Computed values

| compound | symmetry | functional | result |
|---|---|---|---|
| ordered Cd2Se0.5S0.5Po | Ama2 | PBEsol | Hill shear modulus 12.44 GPa; modulus of elasticity (Hill average) 34.11 GPa; frequency of the highest optical mode at Γ in the computed cell 263.3 1/cm; energy relative to the I-4 ordering 10.42 meV/atom; Poisson's ratio (Hill) 0.371; aggregate compressional wave velocity V_P 3.066 km s⁻¹ |
| BiCa2HfO6 | R3 | MACE-MPA-0 (machine-learned potential) | Hill shear modulus 58.34 GPa; modulus of elasticity (Hill average) 151.1 GPa; elastic stiffness coefficient c11 222.5 GPa; elastic stiffness coefficient c12 101.8 GPa; elastic stiffness coefficient c13 81.58 GPa; elastic stiffness coefficient c33 154.8 GPa |